Calculated properties

At the HSE06 hybrid DFT level, Cs3RbCa4As2Sb2 (I4mm) shows a calculated band gap of 2.10 eV.